trigonal ZrTiVN3 [P3m1], uniaxial strain ∥ [1-100]: +1.6%, transverse dimensions constant | DFT (LDA) | calculated energy gap: 0.00 eV
monoclinic In3AuSn [Cm], (001) in-plane biaxial strain of -2.4% | DFT-PBEsol | calculated energy gap: 0.00 eV
monoclinic Cs2Hg2Sb2SeS5 [Cm] | DFT-PBE | calculated energy gap: 1.17 eV
AlSb [F-43m], at 0.5 GPa | GW (G₀W₀@PBE) | calculated energy gap: 1.77 eV [experiment: AlSb (F-43m) at ambient pressure: band gap = 1.58 eV (indirect)]
monoclinic ordered Sn0.5Si0.5O2 [C2] | DFT-HSE06 | calculated energy gap: 4.90 eV
orthorhombic barium titanate | DFT-HSE06 | calculated energy gap: 3.61 eV [experiment: BaTiO3 (P4mm): band gap = 3.3 eV]
trigonal Cd2HgZn3Te6 [P3m1], ordered P3m1 structure with 20% unlike-atom pairs | HSE06@PBE | calculated energy gap: 1.20 eV
InScAsCl [R3m] | DFT (LDA) | calculated energy gap: 1.25 eV
rock-salt aluminum nitride | GW (G₀W₀@PBE) | calculated energy gap: 6.03 eV [experiment: AlN (P63mc): band gap = 6.28 eV]
orthorhombic AlCu3 [Pmm2], cell parameters taken from NiCu3 | DFT-PBEsol | calculated energy gap: 0.00 eV
tetragonal SrPbTi2O6 [P4/mmm] | RPBE | calculated energy gap: 1.45 eV [experiment: Pb0.5Sr0.5TiO3 (alloy): optical gap = 3.55 eV (film)]
orthorhombic TiV2NbSi8 [Pmm2], (001) in-plane biaxial strain of -1% | DFT-PBE | calculated energy gap: 0.00 eV